Q: What does rev-vdW-DF2//r²SCAN+rVV10 give for BF<sub>3</sub> on OH-terminated 4H-SiC(0001), all top-layer Si dangling bonds capped by OH (not dissociated, surface concentration 1.02E14 cm-2) (remark: not checked against measurements; an idealized termination)?
A: The adsorption energy (negative if bound) is -0.40 eV.

Task: estimate the ωB97M-V//r²SCAN+rVV10 result for MeOH adsorbed on α-cristobalite SiO2(101) with 2.4 OSiMe3 and 2.4 OH per nm² (not dissociated, surface concentration 0.61E14 cm-2) (remark: not checked against measurements; one of several forms of this termination).
Answer: adsorption energy (negative if bound) -0.76 eV

Q: What does r²SCAN+rVV10//rev-vdW-DF2 give for Mo(C<sub>6</sub>H<sub>6</sub>)<sub>2</sub>(ads) on Mo(321) (remark: the same calculation in rev-vdW-DF2 missed its lab check)?
A: The adsorption energy (negative if bound) is -5.40 eV and the formation energy (against Mo(s), CH4(g) and H2(g)) is 10.62 eV.

Task: estimate the r²SCAN+rVV10 result for SiMe3Cl adsorbed on Si0.5Ge0.5(100)-(2×1), with one H on each dimer atom (not dissociated, surface concentration 0.82E14 cm-2) (remark: not checked against measurements; one random arrangement of the alloy).
Answer: adsorption energy (negative if bound) -0.33 eV

Q: What does r²SCAN+rVV10 give for GaMe3 adsorbed on fluorinated anatase TiO2(101), with 5.2 terminal F and 5.2 bridging F per nm² (coverage 0.86 per nm², intact) (remark: not checked against measurements; the gap nearly closes, so it's sensitive to the cell and method)?
A: The adsorption energy (negative if bound) is -0.50 eV.

Task: estimate the r²SCAN+rVV10 result for HNEtMe adsorbed on fluorinated monoclinic HfO2(-111), with 18.3 F per nm² (coverage 0.76 per nm², intact) (remark: not checked against measurements; the surface is metastable, as it has a lower form; a bond of the surface opens).
Answer: adsorption energy (negative if bound) -1.52 eV

Q: What does r²SCAN+rVV10//rev-vdW-DF2 give for Cl adatom on Rh(111) already carrying 9.9 O atoms/nm² (supercell area of 1.01 nm²) (remark: the same calculation in rev-vdW-DF2 missed its lab check on clean surfaces; the layer rearranges into a higher form than its reference, and a lower one may exist; the search may have missed a lower arrangement of the layer; the slab's lower magnetic state isn't used)?
A: The adsorption energy (negative if bound) is -2.34 eV and the change in adsorption energy from the clean surface (positive if weaker) is 1.47 eV.

Q: What does HSE06-D3//r²SCAN+rVV10 give for BuOH adsorbed on hydroxylated α-Al2O3(0001), with 15.3 bridging OH per nm² (not dissociated, surface concentration 0.73E14 cm-2) (remark: not checked against measurements)?
A: The adsorption energy (negative if bound) is -0.97 eV.

Task: estimate the rev-vdW-DF2 result for Ir(CH<sub>2</sub>CHCH<sub>2</sub>)(CO)<sub>3</sub>(ads) on Ir(111) (remark: this method missed its lab check; a bond is so stretched that an adsorbate may be little more than its pieces; a ligand is bound by another atom than usual; some starts fell apart, so it may be short-lived).
Answer: adsorption energy (negative if bound) -3.91 eV and formation energy (against Ir(s), CH4(g), H2O(g) and H2(g)) 5.79 eV

Task: estimate the RPBE-D3//r²SCAN+rVV10 result for O<sub>3</sub> adsorbate on (2×1)-reconstructed diamond(100) terminated by one H per surface dimer atom (not dissociated, surface concentration 0.99E14 cm-2) (remark: not checked against measurements; the gap nearly closes, so it's sensitive to the cell and method).
Answer: adsorption energy (negative if bound) -0.40 eV

Task: estimate the rev-vdW-DF2 result for bare W(110) with adsorbed Ru(acac)3 (not dissociated, surface concentration 0.67E14 cm-2) (remark: the same calculation in r2SCAN+rVV10 missed its lab check; partly dissociated, with a bond stretched by over 18%; at best metastable, as a reacted form is lower in r2SCAN+rVV10).
Answer: adsorption energy (negative if bound) -5.93 eV

Q: What does RPBE-D3//r²SCAN+rVV10 give for BuSH adsorbed on Si(100)-(2×1), with one Cl on each dimer atom (not dissociated, surface concentration 0.85E14 cm-2) (remark: not checked against measurements)?
A: The adsorption energy (negative if bound) is -0.34 eV.

Task: estimate the optB88-vdW//rev-vdW-DF2 result for BH<sub>2</sub>F(ads) on Ru(0001) (remark: the same calculation in rev-vdW-DF2 missed its lab check; a bond is so stretched that an adsorbate may be little more than its pieces).
Answer: adsorption energy (negative if bound) -1.99 eV and formation energy (against BH3(g), HF(g) and H2(g)) -3.45 eV

Q: What does RPBE-D3//r²SCAN+rVV10 give for HNEt2 adsorbed on β-Si3N4(0001) with 6.0 NH2 and 6.0 NH per nm² (not dissociated, surface concentration 0.67E14 cm-2) (remark: not checked against measurements)?
A: The adsorption energy (negative if bound) is -0.50 eV.

Q: What does RPBE-D3//r²SCAN+rVV10 give for N2H4 adsorbed on fluorinated wurtzite ZnO(10-10), with 11.9 F per nm² (coverage 0.75 per nm², intact) (remark: not checked against measurements; the surface is metastable, as it has a lower form; a bond of the surface opens)?
A: The adsorption energy (negative if bound) is -1.56 eV.

Q: What does optB88-vdW//rev-vdW-DF2 give for SiCl4 adsorbed on Ni/Si-terminated NiSi(111) precovered with 2.6 Si per nm² (1.16 nm² cell) (remark: the same calculation in rev-vdW-DF2 missed its lab check on clean surfaces)?
A: The adsorption energy (negative if bound) is -0.54 eV and the change in adsorption energy from the clean surface (positive if weaker) is -0.02 eV.

Q: What does ωB97M-V//r²SCAN+rVV10 give for TiCl<sub>4</sub> on the 2×1 Ge(100) surface, each dimer half SH- and half H-terminated, with the SH ends all on one side of the row (not dissociated, surface concentration 0.78E14 cm-2) (remark: not checked against measurements)?
A: The adsorption energy (negative if bound) is -0.56 eV.

Task: estimate the RPA+rSE@PBEsol//r²SCAN+rVV10 result for HfCl<sub>4</sub> adsorbed on the clean InP(110) surface (not dissociated, surface concentration 0.68E14 cm-2) (remark: not checked against measurements).
Answer: adsorption energy (negative if bound) -1.53 eV